Task: estimate the PET-OMat-S (machine-learned potential) result for ScHf2N (P63/mmc).
Answer: isotropic shear modulus μ (Hill approximation) 62.29 GPa, VRH Young's modulus 157.7 GPa, C11 222.3 GPa, C12 71.74 GPa, C13 51.40 GPa and C33 217.2 GPa

Task: estimate the PET-OMAD-S (machine-learned potential) result for MoV (Pm-3m).
Answer: isotropic shear modulus μ (Hill approximation) 50.91 GPa, VRH Young's modulus 141.6 GPa, C11 340.1 GPa, C12 152.5 GPa, C44 32.96 GPa and Poisson's ratio (Voigt–Reuss–Hill average) 0.390

Q: What does PET-OMAD-S (machine-learned potential) give for Zn5Cu3 (P4/mmm) (remark: doubtful: it relaxed to a cell whose proportions differ from the given one's by over 8%)?
A: The isotropic shear modulus μ (Hill approximation) is 49.27 GPa, the VRH Young's modulus is 129.1 GPa, the C11 is 165.8 GPa, the C12 is 83.65 GPa, the C13 is 97.99 GPa and the C33 is 130.4 GPa.

Q: What does PET-MAD-S 1.6 (machine-learned potential) give for CGe2Pb4Si (I-42m)?
A: The isotropic shear modulus μ (Hill approximation) is 23.61 GPa, the VRH Young's modulus is 61.50 GPa, the C11 is 74.84 GPa, the C12 is 41.33 GPa, the C13 is 40.42 GPa and the C33 is 73.43 GPa.

Task: estimate the PET-OMat-S (machine-learned potential) result for Cu2NiCo2La (Cccm).
Answer: isotropic shear modulus μ (Hill approximation) 48.01 GPa, VRH Young's modulus 126.7 GPa, Γ-point frequency of the computational cell's topmost phonon branch 283.7 cm⁻¹, enthalpy of mixing ΔH_mix from the P6/mmm end members LaNi3Cu2 and LaCo3Cu2 22.50 meV per atom, Poisson's ratio (Voigt–Reuss–Hill average) 0.319 and polycrystalline longitudinal sound velocity 4.681 km s⁻¹

Q: What does SevenNet-0 (machine-learned potential) give for Ni3PtGe2Si2 (Amm2)?
A: The isotropic shear modulus μ (Hill approximation) is 26.14 GPa, the VRH Young's modulus is 74.35 GPa, the Poisson's ratio (Voigt–Reuss–Hill average) is 0.422, the polycrystalline longitudinal sound velocity is 4.657 km s⁻¹, the polycrystalline transverse sound velocity is 1.710 km s⁻¹ and the Debye temperature Θ_D from the average sound velocity is 244.0 K.

Q: What does MACE-MPA-0 (machine-learned potential) give for NbSi3C4 (Cm)?
A: The isotropic shear modulus μ (Hill approximation) is 97.84 GPa, the VRH Young's modulus is 250.0 GPa, the Poisson's ratio (Voigt–Reuss–Hill average) is 0.278, the polycrystalline longitudinal sound velocity is 8.844 km s⁻¹, the polycrystalline transverse sound velocity is 4.908 km s⁻¹ and the Debye temperature Θ_D from the average sound velocity is 720.9 K.

Q: What does PET-OMAD-S (machine-learned potential) give for NbSi4C5 (I-4)?
A: The isotropic shear modulus μ (Hill approximation) is 94.89 GPa, the VRH Young's modulus is 245.8 GPa, the C11 is 301.8 GPa, the C12 is 146.9 GPa, the C13 is 150.8 GPa and the C33 is 296.6 GPa.

Task: estimate the SevenNet-0 (machine-learned potential) result for GaZnZr (C2/m).
Answer: isotropic shear modulus μ (Hill approximation) 22.92 GPa, VRH Young's modulus 63.92 GPa, Poisson's ratio (Voigt–Reuss–Hill average) 0.394, polycrystalline longitudinal sound velocity 4.283 km s⁻¹, polycrystalline transverse sound velocity 1.790 km s⁻¹ and Debye temperature Θ_D from the average sound velocity 232.1 K

Q: What does SevenNet-l3i5 (machine-learned potential) give for Al3Co2 (P-3m1)?
A: The isotropic shear modulus μ (Hill approximation) is 72.76 GPa, the VRH Young's modulus is 188.7 GPa, the C11 is 247.1 GPa, the C12 is 113.5 GPa, the C13 is 97.96 GPa and the C33 is 278.4 GPa.

Q: What does SevenNet-l3i5 (machine-learned potential) give for NiWHf2 (P4/mmm)?
A: The isotropic shear modulus μ (Hill approximation) is 35.43 GPa, the VRH Young's modulus is 99.20 GPa, the C11 is 221.5 GPa, the C12 is 136.5 GPa, the C13 is 143.9 GPa and the C33 is 197.5 GPa.

Q: What does PET-OMat-S (machine-learned potential) give for Al2Co2LaB (P4/mmm)?
A: The isotropic shear modulus μ (Hill approximation) is 57.76 GPa, the VRH Young's modulus is 146.8 GPa, the C11 is 230.6 GPa, the C12 is 42.68 GPa, the C13 is 62.67 GPa and the C33 is 167.9 GPa.

Q: What does MACE-MPA-0 (machine-learned potential) give for LiCaIrH6 (F-43m)?
A: The isotropic shear modulus μ (Hill approximation) is 27.28 GPa, the VRH Young's modulus is 68.34 GPa, the C11 is 85.35 GPa, the C12 is 26.43 GPa, the C44 is 25.91 GPa and the Poisson's ratio (Voigt–Reuss–Hill average) is 0.253.

Task: estimate the r2SCAN meta-GGA result for CdMgSe2 (I-42d).
Answer: isotropic shear modulus μ (Hill approximation) 16.53 GPa, VRH Young's modulus 44.73 GPa, C11 62.94 GPa, C12 44.50 GPa and C13 44.52 GPa

Task: estimate the PET-OMat-S (machine-learned potential) result for HfRuIrAl (F-43m).
Answer: isotropic shear modulus μ (Hill approximation) 109.3 GPa, VRH Young's modulus 279.1 GPa, C11 368.6 GPa, C12 128.6 GPa, C44 102.7 GPa and Poisson's ratio (Voigt–Reuss–Hill average) 0.277

Q: What does SevenNet-l3i5 (machine-learned potential) give for HfSi2Ge3N8 (C2/m)?
A: The isotropic shear modulus μ (Hill approximation) is 135.1 GPa, the VRH Young's modulus is 334.8 GPa, the Γ-point frequency of the computational cell's topmost phonon branch is 830.9 cm⁻¹, the enthalpy of mixing ΔH_mix from the R-3m end members Si3Ge3N8 and Hf3Ge3N8 is 92.54 meV per atom, the Poisson's ratio (Voigt–Reuss–Hill average) is 0.239 and the polycrystalline longitudinal sound velocity is 7.746 km s⁻¹.

Task: estimate the DFT-LDA result for PtF2Br2 (Cmmm).
Answer: isotropic shear modulus μ (Hill approximation) 23.29 GPa, VRH Young's modulus 60.26 GPa and Poisson's ratio (Voigt–Reuss–Hill average) 0.294

Q: What does MACE-MPA-0 (machine-learned potential) give for CrWN (P4/nmm)?
A: The isotropic shear modulus μ (Hill approximation) is 73.13 GPa, the VRH Young's modulus is 198.8 GPa, the C11 is 461.7 GPa, the C12 is 293.3 GPa, the C13 is 151.3 GPa and the C33 is 232.4 GPa.

Task: estimate the SevenNet-0+D3(BJ) (machine-learned potential) result for BaBi2O4 (R-3m).
Answer: isotropic shear modulus μ (Hill approximation) 5.70 GPa, VRH Young's modulus 16.43 GPa, C11 94.82 GPa, C12 79.90 GPa, C13 17.66 GPa and C33 52.64 GPa

Q: What does PET-OMAD-S (machine-learned potential) give for Zn3CuIr2 (Cmmm)?
A: The isotropic shear modulus μ (Hill approximation) is 67.30 GPa, the VRH Young's modulus is 180.3 GPa, the Poisson's ratio (Voigt–Reuss–Hill average) is 0.339, the polycrystalline longitudinal sound velocity is 4.509 km s⁻¹, the polycrystalline transverse sound velocity is 2.223 km s⁻¹ and the Debye temperature Θ_D from the average sound velocity is 315.3 K.

Task: estimate the DFT (PBEsol) result for V3NbO10 (P1).
Answer: isotropic shear modulus μ (Hill approximation) 7.64 GPa, VRH Young's modulus 19.30 GPa, Γ-point frequency of the computational cell's topmost phonon branch 1057 cm⁻¹, enthalpy of mixing ΔH_mix from the Cc end members V2O5 and Nb2O5 18.34 meV per atom, Poisson's ratio (Voigt–Reuss–Hill average) 0.263 and polycrystalline longitudinal sound velocity 3.055 km s⁻¹

Q: What does PET-OMat-S (machine-learned potential) give for SrGeSSe (P4/mmm)?
A: The isotropic shear modulus μ (Hill approximation) is 28.32 GPa, the VRH Young's modulus is 71.64 GPa, the C11 is 82.70 GPa, the C12 is 40.61 GPa, the C13 is 20.86 GPa and the C33 is 129.2 GPa.

Task: estimate the PET-OMat-S (machine-learned potential) result for Nb2Ta3TiC3 (P3m1).
Answer: isotropic shear modulus μ (Hill approximation) 92.29 GPa, VRH Young's modulus 241.3 GPa, C11 394.0 GPa, C12 109.9 GPa, C13 115.8 GPa and C33 404.9 GPa

Task: estimate the PET-OMAD-S (machine-learned potential) result for In5NAs4 (R3m).
Answer: isotropic shear modulus μ (Hill approximation) 24.13 GPa, VRH Young's modulus 63.86 GPa, C11 93.83 GPa, C12 44.30 GPa, C13 37.34 GPa and C33 117.4 GPa